Task: estimate the r²SCAN, harmonic result for Zr2Te (Pnma) (element: Te).
Answer: root-mean-square displacement of Te along one axis at 298 K by r2SCAN 0.071 Å